{"compound": "calcium diiodide", "system": "freestanding sheet", "method": "rSCAN", "hole eff. mass (directional harmonic avg.) [mₑ]": 0.609}
{"compound": "InGaAl2N4", "space_group": "P3m1", "system": "-1% biaxial strain in the (11-20) plane", "method": "GGA-PBEsol", "hole eff. mass (directional harmonic avg.) [mₑ]": 0.752, "strain energy per atom [meV per atom]": 2.777, "average of the two in-plane principal stresses (tension taken as positive) [GPa]": -3.492}